Computed values

HSE run on B2 PdCu [Pm-3m], -1% biaxial strain in the (111) plane finished: density of states within about 0.2 eV of the Fermi energy = 0.218 states/eV per atom, average Fermi velocity = 8.975 10⁵ m/s, strain energy per atom = 2.773 meV atom⁻¹, mean biaxial stress (tension positive) = -3.307 GPa